Calculated properties

We ran r²SCAN+rVV10 on tetragonal CdHgS$_{2}$ (P4/mmm) and found that its reflectance at 589 nm is 29.77 %, its refractive index at 589 nm is 3.384, its extinction coefficient at 589 nm is 0.234, its refractive index at 193 nm is 1.333 and its extinction coefficient at 193 nm is 1.722. When TaMoCN (P-3m1) is calculated with MVS, the reflectance at 589 nm is 54.85 %, the refractive index at 589 nm is 3.436, the extinction coefficient at 589 nm is 3.281, the refractive index at 193 nm is 2.043 and the extinction coefficient at 193 nm is 1.895. We ran r²SCAN on WAu4 (I4/m) and found that its reflectance at 589 nm is 51.39 % and its extinction coefficient at 589 nm is 2.899. We ran r²SCAN on tetragonal CoRhNi$_{4}$Si$_{6}$ (I4/mmm) and found that its reflectance at 589 nm is 52.93 %, its refractive index at 589 nm is 2.589, its extinction coefficient at 589 nm is 3.020, its refractive index at 193 nm is 3.566 and its extinction coefficient at 193 nm is 2.267. When Ta3TiPt2Al6 (P3m1) is calculated with GGA-PBEsol, the reflectance at 589 nm is 51.09 %, the refractive index at 589 nm is 3.641, the extinction coefficient at 589 nm is 2.870, the refractive index at 193 nm is 1.891 and the extinction coefficient at 193 nm is 2.575. We ran GGA-PBEsol on tetragonal Cs$_{2}$CuAuCl$_{6}$ (I4/mmm) (remark: doubtful: two programs disagree under PBEsol) and found that its reflectance at 589 nm is 8.900 % and its extinction coefficient at 589 nm is 0.653. We ran MS0 on cubic HfTaAl$_{4}$ (F$\bar{4}$3m) and found that its reflectance at 589 nm is 54.65 %, its refractive index at 589 nm is 4.228, its extinction coefficient at 589 nm is 3.156, its refractive index at 193 nm is 1.378 and its extinction coefficient at 193 nm is 2.666. We ran r²SCAN on tetragonal MoFe$_{3}$Si$_{2}$ (P4/mmm) and found that its reflectance at 589 nm is 58.45 %, its refractive index at 589 nm is 4.412, its extinction coefficient at 589 nm is 3.631, its refractive index at 193 nm is 2.469 and its extinction coefficient at 193 nm is 1.927. When Al substituting for O in SrRu2O6 (P-31m) (5.56% Al) is calculated with HLE17, the reflectance at 589 nm is 9.318 %, the refractive index at 589 nm is 1.798, the extinction coefficient at 589 nm is 0.320, the refractive index at 193 nm is 2.027 and the extinction coefficient at 193 nm is 1.584. When orthorhombic Hf$_{3}$Ru$_{2}$NiGa$_{2}$Al (Amm2) is calculated with GGA-PBEsol, the reflectance at 589 nm is 50.93 %, the refractive index at 589 nm is 3.242, the extinction coefficient at 589 nm is 2.904, the refractive index at 193 nm is 1.227 and the extinction coefficient at 193 nm is 2.299. When cubic HgTe (F$\bar{4}$3m) is calculated with LDA, the reflectance at 589 nm is 38.47 %, the refractive index at 589 nm is 3.089, the extinction coefficient at 589 nm is 1.833, the refractive index at 193 nm is 1.182 and the extinction coefficient at 193 nm is 2.185. As measured, it has a refractive index of 3.7. When orthorhombic Pt$_{3}$AuB$_{4}$ (C222) is calculated with r²SCAN, the reflectance at 589 nm is 38.57 %, the refractive index at 589 nm is 2.662, the extinction coefficient at 589 nm is 1.981, the refractive index at 193 nm is 1.656 and the extinction coefficient at 193 nm is 1.812. We ran BEEF-vdW on orthorhombic CuIn$_{2}$SbSe$_{2}$ (F222) and found that its reflectance at 589 nm is 34.94 %, its refractive index at 589 nm is 3.595, its extinction coefficient at 589 nm is 0.994, its refractive index at 193 nm is 1.165 and its extinction coefficient at 193 nm is 2.163. We ran GGA-PBEsol on cubic Y$_{3}$AlN (Pm$\bar{3}$m) and found that its reflectance at 589 nm is 58.24 %, its refractive index at 589 nm is 3.538, its extinction coefficient at 589 nm is 3.646, its refractive index at 193 nm is 1.265 and its extinction coefficient at 193 nm is 1.584. When tetragonal Ti$_{4}$NbVSi$_{4}$ (P4/m) is calculated with r²SCAN, the reflectance at 589 nm is 51.20 %, the refractive index at 589 nm is 3.291, the refractive index at 193 nm is 2.159 and the extinction coefficient at 193 nm is 2.317. We ran MN12-L on rhombohedral Ba$_{2}$Sr$_{2}$IrS$_{6}$ (R32) and found that its reflectance at 589 nm is 18.86 %, its refractive index at 589 nm is 2.530, its extinction coefficient at 589 nm is 0.104, its refractive index at 193 nm is 2.064 and its extinction coefficient at 193 nm is 1.402.